Simulation summary

crystal	symmetry	system	functional	theoretical E_g [eV]
Zn₃Al intermetallic	C2/m	ε_biax = +2% in the (010) plane	HISS	0.00
BaIr intermetallic	R3̄m	-	r²SCAN+SOC	0.00